According to r²SCAN+rVV10, BiCrSe2 (R-3m) has a second-order elastic constant C11 of 103 GPa, a second-order elastic constant C12 of 42.3 GPa, a second-order elastic constant C13 of 33.4 GPa, a second-order elastic constant C33 of 204 GPa, a second-order elastic constant C44 of 6.0 GPa and a second-order elastic constant C14 of 1.8 GPa. According to r²SCAN+U, CoAs2Te2O10 (P-1) has a second-order elastic constant C11 of 224 GPa, a second-order elastic constant C12 of 65.1 GPa, a second-order elastic constant C13 of 77.9 GPa, a second-order elastic constant C22 of 213 GPa, a second-order elastic constant C23 of 69.4 GPa and a second-order elastic constant C33 of 243 GPa.